{"formula": "tetragonal La2RhAl4Ge2", "sg": "I4/mmm", "xc": "r2SCAN+SOC", "remark": "doubtful: it includes the strain energy of another functional's geometry", "energy of formation [eV/atom]": -0.83}